Formula  Space group  Functional  Result
YCu4Al2  I4/mmm  r2SCAN  r.m.s. velocity on the Fermi surface 5.94 10⁵ m/s; a-axis plasma energy ħω_p 5.02 eV; b-axis plasma frequency 5.02 eV; plasma frequency along the c axis 4.53 eV
Zn<sub>3</sub>Ni<sub>4</sub>V  P4/mmm  r2SCAN  r.m.s. velocity on the Fermi surface 4.60 10⁵ m/s; a-axis plasma energy ħω_p 4.79 eV; b-axis plasma frequency 4.79 eV; plasma frequency along the c axis 5.24 eV
LaGd2Ni9  R-3m  r2SCAN  r.m.s. velocity on the Fermi surface 2.14 10⁵ m/s; a-axis plasma energy ħω_p 2.51 eV; b-axis plasma frequency 2.51 eV; plasma frequency along the c axis 2.48 eV
Al<sub>5</sub>Cu<sub>7</sub>Zr  Imm2  r2SCAN  r.m.s. velocity on the Fermi surface 6.42 10⁵ m/s; a-axis plasma energy ħω_p 5.44 eV; b-axis plasma frequency 3.96 eV; plasma frequency along the c axis 3.92 eV
Ni<sub>6</sub>Pr<sub>3</sub>Si<sub>2</sub>  Im-3m  r2SCAN  r.m.s. velocity on the Fermi surface 1.79 10⁵ m/s; a-axis plasma energy ħω_p 1.34 eV; b-axis plasma frequency 1.34 eV; plasma frequency along the c axis 1.34 eV
Al<sub>7</sub>AgBa<sub>2</sub>  P-4m2  r2SCAN  r.m.s. velocity on the Fermi surface 5.57 10⁵ m/s; a-axis plasma energy ħω_p 3.93 eV; b-axis plasma frequency 3.93 eV; plasma frequency along the c axis 2.39 eV
Ir<sub>2</sub>Ru  Immm  r2SCAN  r.m.s. velocity on the Fermi surface 7.30 10⁵ m/s; a-axis plasma energy ħω_p 9.72 eV; b-axis plasma frequency 8.89 eV; plasma frequency along the c axis 8.92 eV
TaCo2Al5  I4/mmm  r2SCAN  r.m.s. velocity on the Fermi surface 3.61 10⁵ m/s; a-axis plasma energy ħω_p 1.74 eV; b-axis plasma frequency 1.74 eV; plasma frequency along the c axis 2.00 eV
Co<sub>3</sub>Fe<sub>2</sub>Ge  P-3m1  r2SCAN  r.m.s. velocity on the Fermi surface 7.71 10⁵ m/s; a-axis plasma energy ħω_p 5.48 eV; b-axis plasma frequency 5.48 eV; plasma frequency along the c axis 4.79 eV
Co<sub>3</sub>Mg<sub>2</sub>Si  R-3m  r2SCAN  r.m.s. velocity on the Fermi surface 2.84 10⁵ m/s; a-axis plasma energy ħω_p 3.06 eV; b-axis plasma frequency 3.06 eV; plasma frequency along the c axis 3.09 eV
Zn<sub>3</sub>Cu<sub>2</sub>Sr  P6/mmm  r2SCAN  r.m.s. velocity on the Fermi surface 7.55 10⁵ m/s; a-axis plasma energy ħω_p 5.87 eV; b-axis plasma frequency 5.87 eV; plasma frequency along the c axis 8.12 eV
AlNi<sub>2</sub>Ca  Pmma  r2SCAN  r.m.s. velocity on the Fermi surface 4.33 10⁵ m/s; a-axis plasma energy ħω_p 4.83 eV; b-axis plasma frequency 4.01 eV; plasma frequency along the c axis 4.21 eV
TmMn4Al8  I4/mmm  r2SCAN  r.m.s. velocity on the Fermi surface 3.73 10⁵ m/s
LiNi4Ge2  P42/mnm  r2SCAN  r.m.s. velocity on the Fermi surface 4.32 10⁵ m/s; a-axis plasma energy ħω_p 3.37 eV; b-axis plasma frequency 3.37 eV; plasma frequency along the c axis 5.50 eV
Al<sub>4</sub>CoU  P-62m  r2SCAN  r.m.s. velocity on the Fermi surface 1.67 10⁵ m/s; a-axis plasma energy ħω_p 1.41 eV; b-axis plasma frequency 1.41 eV; plasma frequency along the c axis 1.82 eV
TbAl4  Imma  r2SCAN  r.m.s. velocity on the Fermi surface 6.70 10⁵ m/s; a-axis plasma energy ħω_p 5.13 eV; b-axis plasma frequency 3.20 eV; plasma frequency along the c axis 3.34 eV
CoHoGe  Pnma  r2SCAN  r.m.s. velocity on the Fermi surface 1.82 10⁵ m/s; a-axis plasma energy ħω_p 1.74 eV; b-axis plasma frequency 2.53 eV; plasma frequency along the c axis 2.01 eV
Ir<sub>2</sub>NiU  P4/mmm  r2SCAN  r.m.s. velocity on the Fermi surface 2.25 10⁵ m/s; a-axis plasma energy ħω_p 3.38 eV; b-axis plasma frequency 3.38 eV; plasma frequency along the c axis 2.79 eV
Al<sub>4</sub>FeMn<sub>3</sub>  P4/mmm  r2SCAN  r.m.s. velocity on the Fermi surface 3.79 10⁵ m/s; a-axis plasma energy ħω_p 3.21 eV; b-axis plasma frequency 3.21 eV; plasma frequency along the c axis 4.42 eV
Co<sub>4</sub>Fe<sub>5</sub>  I4/mmm  r2SCAN  r.m.s. velocity on the Fermi surface 7.77 10⁵ m/s; a-axis plasma energy ħω_p 6.74 eV; b-axis plasma frequency 6.74 eV; plasma frequency along the c axis 6.38 eV
AlCo<sub>2</sub>Si<sub>2</sub>  P-3m1  r2SCAN  r.m.s. velocity on the Fermi surface 5.76 10⁵ m/s; a-axis plasma energy ħω_p 4.84 eV; b-axis plasma frequency 4.84 eV; plasma frequency along the c axis 3.73 eV
CaNi2Ge2  I4/mmm  r2SCAN  r.m.s. velocity on the Fermi surface 5.42 10⁵ m/s; a-axis plasma energy ħω_p 5.27 eV; b-axis plasma frequency 5.27 eV; plasma frequency along the c axis 5.27 eV
Al<sub>2</sub>CuTc  P4/mmm  r2SCAN  r.m.s. velocity on the Fermi surface 6.62 10⁵ m/s; a-axis plasma energy ħω_p 5.02 eV; b-axis plasma frequency 5.02 eV; plasma frequency along the c axis 5.08 eV
Cu3Au-type Ni<sub>3</sub>Mn  -  r2SCAN  r.m.s. velocity on the Fermi surface 5.79 10⁵ m/s; a-axis plasma energy ħω_p 5.90 eV; b-axis plasma frequency 5.90 eV; plasma frequency along the c axis 5.90 eV